First-principles data

At the PBEsol on rescaled r2SCAN geometries level, an additional B atom in a-Ta2N (in one cell, at the most stable site, with nearby atoms Ta 2.30, Ta 2.40, Ta 2.43, Ta 2.43, Ta 2.46, Ta 2.47, Ta 2.48, Ta 2.83 Å away, without zero-point energy) (remark: not checked against measurements; a most stable site has a host atom moved to another place, and a lower one may have been missed; a learned potential made the glass) shows a minimum solution energy over sites, per atom, relative to α-rhombohedral B of -1.31 eV. According to PBEsol on rescaled r2SCAN geometries, an additional O atom in a-Mo36Si18N46 (in one cell, at the most stable site, with nearby atoms Si 1.67, Mo 2.14, Mo 2.16, Mo 2.46 Å away, without zero-point energy) (remark: not checked against measurements; a most stable site has a host atom moved to another place, and a lower one may have been missed; a learned potential made the glass) has a solution energy per atom at the most stable site relative to triplet O2 gas of -3.43 eV. At the PBEsol on rescaled r2SCAN geometries level, an extra He atom in amorphous Ti35Si22N43 (in one cell, at the most stable site, with nearby atoms N 2.62, N 2.73, Si 2.91, Ti 3.01, Ti 3.07, Ti 3.52, Ti 3.65 Å away, without zero-point energy) (remark: not checked against measurements; a lowest site has an imaginary mode, so a lower one may exist; a learned potential made the glass) shows a solution energy of helium at the most stable site per atom, w.r.t. He gas of 0.16 eV. At the RPBE on rescaled r2SCAN geometries level, an extra Cl atom in amorphous Ru80P20 (in one cell, at the most stable site, with nearby atoms Ru 2.30, Ru 2.30, Ru 2.37, Ru 2.37, Ru 2.59, Ru 2.93 Å away, without zero-point energy) (remark: not checked against measurements; a learned potential made the glass) shows an energy of solution per solute atom at the most favorable site with respect to gas-phase Cl2 of 2.36 eV.